Calculated properties

HfO2 (Pca21), Mg on Hf's site next to Sc on Hf's site, charge 0, spin 1/2, about C1 symmetry, nucleus: Hf with 7 O at 2.03 to 2.26 Å, 4.61 Å from the atom with the most spin / DD-PBE0 on HSE06 geometries (remark: a lower, rearranged state exists; the electron may be partly the host's own; the isotropic part lacks core polarization) / isotropic hyperfine coupling constant of ¹⁷⁷Hf: 4.25 MHz / ¹⁷⁷Hf anisotropic hyperfine parameter b (A∥ = a + 2b): 1.46 MHz